Calculated properties

According to GGA-PBEsol, As substituting for S in a sheet of GeS (1 in 16) (remark: doubtful: it includes the strain energy of another functional's geometry) has a substitution energy of 1.33 eV.

According to LAK, orthorhombic TaZrNb2W2 (Pmma) has a density of states within about 0.4 eV of the Fermi energy of 0.495 states/eV per atom.